When the reaction in water in which HF, acting with H3PO4, cleaves the Si–O bond of a Si(OSiH3)3-OH cluster used to model SiO2 (associative mechanism, 3 additional explicit waters, preformed etchant complex at 1 mol/L) is calculated with r2SCAN-D4/SMD//B3LYP-D4 (remark: this method missed its lab check; the change with temperature is unreliable), the log10 of the pseudo-first-order Eyring rate constant per bond in s⁻¹ at 80 °C and 1 mol/L preassociated etchant is 4.1 and the log10 of the pseudo-first-order Eyring rate constant per bond in s⁻¹ at 160 °C and 1 mol/L preassociated etchant is 3.7.

When H3PO4-mediated Si–O bond scission in aqueous Si(OH)3-OHf(OH)3 (a molecular model of hafnium silicate) (associative attack at 1 molar etchant, with 3 more water molecules included explicitly) is calculated with ωB97M-V/C-PCM//B3LYP-D4 (remark: this method missed its lab check; the change with temperature is unreliable; the metal has fewer neighbors than in many solids, so may react far more easily than its film; the metal may hold too few waters; forms with a further bridge, which can be much lower, were left out), the log10(k_Eyring/s⁻¹) per bond at 80 °C with 1 mol/L etchant is 4.2 and the log10(k_Eyring/s⁻¹) per bond at 160 °C with 1 mol/L etchant is 5.6.